Computed values

According to HSE06 on r²SCAN geometries, an In atom (bonded to 4 O; 3.15 Å from the defect) at an O vacancy holding one H (charge -1; as H on metal; the missing O was bonded to 1 In, 1 Ga and 2 Zn; nearest metals Zn at 1.7 Å, Ga at 2.0 Å, Zn at 2.3 Å, In at 2.5 Å and Zn at 3.2 Å) in low-density amorphous structure of InGaZnO4 at 4.75 grams per cubic centimetre (remark: such values missed their lab check, which had only other elements; a learned potential made the glass; it may ionize in a larger cell; metals trap two of the electrons, and in HSE06 such forms are almost never as stable as charge +1) has a quadrupole coupling C_Q of ¹¹⁵In of -336 MHz.